Q: What does rVV10 give for a two-dimensional crystal of MoSTe (#8) (1 monolayer)?
A: The average distance from each atom to its closest neighbor is 2.534 Å, the geometric thickness (center to center of the outermost atoms) is 3.886 Å, the cell parameter a is 3.402 Å and the length of lattice vector b is 17.52 Å.

Task: estimate the optB88-vdW result for the (100) surface of Ti3VCN (#44) (8.1 Å thin film).
Answer: density of states N(E) averaged over approximately E_F ± 0.2 eV 0.744 states/eV per atom

Q: What does DFT (PBEsol) give for the (001) surface of RuO2 (#136) (20.1 Å thin film)?
A: The E_surf is 1.97 J m-2.

Task: estimate the DFT (PBE) result for Ti substituting for Sc in ScVC2 (R-3m) (25% Ti).
Answer: cell parameter a 3.055 Å, lattice parameter c 15.23 Å, avg. dopant–NN distance (6 neighbors) 2.208 Å and volumetric strain based on volume per atom -2.500 %

Q: What does DFT (PBE) give for the (001) surface of FeSi-type RuSi (#198) (9.4 Å thin film)?
A: The E_surf is 2.22 J m-2.

Task: estimate the rev-vdW-DF2 result for Nb substituting for Mo (site 1 of 3) in WMo3Se8 (Pmm2) (1 in 6).
Answer: energy of substitution -0.48 eV

Q: What does DFT (PBE) give for SnGeSi4O12 (#21)?
A: The CBM effective mass is 0.80 m_0.

Q: What does r2SCANh give for the (110) surface of Sc2AlN3 (#139) (11.0 Å thin film)?
A: The calculated lowest direct band-gap energy E_dir is 1.798 eV.

Q: What does DFT (PBE) give for the point defect Ba_Cs in CsCdF3 (#166) ((111) biaxial strain ε_∥ = +3% (ordered-cell indexing), 1 of 8 sublattice sites) (remark: doubtful)?
A: The energy of substitution is -1.46 eV.

Task: estimate the DFT-LDA result for the point defect V_P⁰ (site 1 of 3) in ordered In0.5Al0.5P0.5As0.5 (#6) (supercell of 24 atoms) (remark: doubtful: the moment doesn't fit the electron count, so bands are partly filled on this k-mesh).
Answer: net spin magnetization integrated over the cell 0.601 μ_B and largest single-site spin moment (m_max) 0.127 μ_B

Task: estimate the rev-vdW-DF2 result for a two-dimensional crystal of Tl2O (#166) (N = 4 layers).
Answer: ionization energy 4.89 eV

Task: estimate the DFT (PBE) result for B2 NiGa (#221).
Answer: cell parameter a 2.921 Å
Experiment gives NiGa (Pm-3m) a = 2.88 Å (CsCl type).

Task: estimate the r2SCAN meta-GGA result for the point defect Ti_Zr in ordered Hf0.5Zr0.5O2 (#31) (site fraction 1/4).
Answer: cell parameter a 3.199 Å, length of lattice vector b 9.624 Å, lattice parameter c 4.805 Å, avg. dopant–NN distance (6 neighbors) 1.994 Å and volumetric strain based on volume per atom -2.498 %

Task: estimate the DFT (PBEsol) result for the (11-20) surface of GaAlInN3 (#156) (9.1 Å thin film).
Answer: average distance from each atom to its closest neighbor 1.934 Å, height difference between the highest and lowest nuclei in the film 8.439 Å and minimum interatomic distance 1.865 Å

Task: estimate the optB88-vdW result for WSSe (Cm) (remark: doubtful: it includes the strain energy of another functional's geometry).
Answer: formation enthalpy -0.73 eV/atom

Task: estimate the HSE06@PBE result for the (110) surface of LaSO (#64) (8.0 Å thin film).
Answer: CBM depth below vacuum 1.37 eV